formula  symmetry  functional  electronic DOS in a window of about ±0.4 eV centered on the Fermi energy [states/eV per atom]
ordered Hf0.25Zr0.75N  C2/m  r2SCAN  0.317